Computed values

formula  space group  system  observed  functional  remark  ω$_{max}$(Γ) [1/cm]
rock-salt hafnium mononitride  Fm$\bar{3}$m  under +5.4% shear between [001] and [110]  -  PET-OMAD-S (machine-learned potential)  without LO-TO splitting  514
monoclinic Ba$_{6}$Se$_{3}$TeS$_{2}$  C2/m  (001) biaxial strain, ε = -3%  -  r2SCAN meta-GGA  without LO-TO splitting  193
rhombohedral Y$_{3}$GaAlN$_{5}$  R3m  -  -  PET-OMat-S (machine-learned potential)  without LO-TO splitting  728
BaVN3  Cmcm  -  -  GGA-PBEsol  without LO-TO splitting  1196
rhombohedral Zr$_{2}$IrCo$_{3}$  R$\bar{3}$m  -  -  r2SCAN meta-GGA  without LO-TO splitting  296
tetragonal TiTaZn$_{2}$  P4/mmm  -  -  HSE06 hybrid DFT  without LO-TO splitting  255
monoclinic ordered Hg$_{0.2}$Zn$_{0.8}$Se$_{0.2}$Te$_{0.8}$  Cm  (001) biaxial strain, ε = -0.75%  -  Stillinger-Weber (force field)  without LO-TO splitting  306
rhombohedral La$_{3}$FeBi  R3m  (0001) biaxial strain, ε = +1%  -  GGA-PBEsol  without LO-TO splitting  123
orthorhombic WRuIr$_{2}$  Ama2  -  -  GGA-PBEsol  without LO-TO splitting  248
tetragonal In$_{2}$Au$_{4}$PBi  I4/mmm  -  -  r2SCAN meta-GGA  without LO-TO splitting  223
Al2BSb3  I-4m2  -  -  DFT-LDA  without LO-TO splitting  510
rhombohedral Cd$_{3}$Zn$_{4}$Se$_{7}$  R3m  -  -  GGA-PBEsol  without LO-TO splitting  236
tetragonal V$_{2}$WRh  P4/mmm  -  -  HSE06 hybrid DFT  without LO-TO splitting  271
Ca2ZnF6  P-3m1  -  -  GGA-PBEsol  without LO-TO splitting  496
tetragonal YNbO4  I41/a  -  YNbO4 (M fergusonite (monoclinic), C2/c): highest zone-centre phonon 832 cm⁻¹ (Raman-active modes only, Raman spectroscopy)  GGA-PBEsol  without LO-TO splitting  786
orthorhombic TaNbGe  Fmmm  [001] axis strained uniaxially by +2%  -  SevenNet-0 (machine-learned potential)  without LO-TO splitting  243